Computed values

| compound | symmetry | case | functional | remark | result |
|---|---|---|---|---|---|
| LaGeNbO6 | P-31c | - | PBEsol+DMFT | - | largest paramagnetic-state d-shell local moment at long times 0.024 μ_B; max. instantaneous d moment 1.343 μ_B |
| YbMnIn5 | P4/mmm | - | DFT (PBEsol) | - | atomic volume 22.5 Å³/atom |
| Co1 Ga1 Hf1 Pd1 | F-43m | - | r2SCAN meta-GGA | - | magnetic moment 0.45 μ_B/atom |
| Al4 Ni1 Rh3 | P4/mmm | - | MS1 | - | formation energy from the elements -1.08 eV atom⁻¹ |
| Cd2 Ge3 O8 | C2/m | +2.4% axial strain in the [100] direction | HSE06 hybrid DFT | - | calculated smallest direct gap 3.556 eV |
| IrPd2NiSi4 | Pm | - | AM05 | - | electronic density of states near the Fermi level (within about 0.2 eV) 0.245 states/eV per atom |
| B2 Ti1 V1 | P2_1/c | - | OFR2 | - | electronic density of states near the Fermi level (within about 0.4 eV) 0.425 states/eV per atom |
| ordered GeS0.2Se0.6Te0.2 | R3m | R3m-ordered, unlike-pair fraction 7% | BLYP | doubtful: it includes the strain energy of another functional's geometry | energy difference ΔE with respect to the R3m arrangement having 29% dissimilar-atom pairs 0.340 meV atom⁻¹ |
| ZrTi2PdNi3P4 | Pm | +3% biaxial strain in the (001) plane | r2SCAN meta-GGA | - | longest Zr–neighbour distance in the first coordination sphere 2.977 Å; lattice strain Δd/d0 of the (001) planes -2.172 % |
| Al3 Hf2 Ni1 | R-3m | - | HSE06 hybrid DFT | - | c33 279.7 GPa; c44 92.02 GPa; ν_VRH 0.218; polycrystalline P-wave velocity 5.583 km/s; polycrystalline shear wave velocity 3.353 km/s; Debye temperature derived from elastic moduli 436.2 K |
| Cu3 Pt2 | R-3m | - | rVV10 | - | atomic volume 14.0 Å³/atom |
| As1 Ba1 Sb1 | P2_1/m | -1% axial strain in the [001] direction | r2SCAN meta-GGA | - | lattice constant a 4.681 Å; b 4.338 Å; c 9.858 Å; mass per unit volume 5.655 g cm⁻³; average nearest-neighbor distance 2.955 Å; shortest Sb–neighbor distance in the first coordination shell 2.898 Å |
| Ca1 Co1 Ga6 | P4/mmm | - | MACE-MPA-0 (machine-learned potential) | - | atomic volume 18.4 Å³/atom |
| Co2 Pt7 | P-31m | keeping the Rh2Pt7 lattice | HISS | - | magnetic moment 0.85 μ_B/atom |
| Ba1 La1 Pt4 | F-43m | - | MACE-MPA-0 (machine-learned potential) | without LO-TO splitting | top zone-centre optical mode 176 1/cm |
| Cd1 Li2 S1 Te1 | P3m1 | under biaxial strain of +3% in the (0001) plane | HSE06 hybrid DFT | - | calculated smallest direct gap 2.449 eV; harmonic average of the effective mass of holes over crystal directions 0.411 m0; strain energy per atom 8.095 meV atom⁻¹; mean in-plane stress (negative in compression) 1.941 GPa |